DFT results

The reaction Ge-Se + HF → Ge-F + H-Se of one molecule with one Ge-Se bond in a-GeSe₂ (one 2.38 Å bond taken as typical, in a 80° Ge–Se–Ge linkage with 4 Se on the attacked Ge and 2 Ge on the leaving-group Se, reactant state with the molecule nearby) was studied in r2SCAN+rVV10 (remark: a learned potential made the glass), where its Ge(attacked)–Se(leaving) distance equals 2.40 angstrom, its Ge(attacked)–F(molecule) distance equals 4.04 angstrom, its d(F_molecule–H_transferred) equals 0.95 angstrom and its distance between the leaving-group selenium and the transferring hydrogen equals 2.24 angstrom.